With r²SCAN, we obtain for BaRhIn [Pnma] a reflectance trough wavelength of 420 nm and a reflectivity at the bottom of the spectral dip of 52 %.
With r²SCAN, we obtain for LaPdPtIn [P-6m2] a reflectance trough wavelength of 560 nm and a reflectivity at the bottom of the spectral dip of 36 %.
With r²SCAN, we obtain for intermetallic SmCuIn [P-62m] a reflectance trough wavelength of 440 nm and a reflectivity at the bottom of the spectral dip of 44 %.
With r²SCAN, we obtain for ordered Sc2CTe0.5Se0.5 [P-6m2] a reflectance trough wavelength of 420 nm and a reflectivity at the bottom of the spectral dip of 30 %.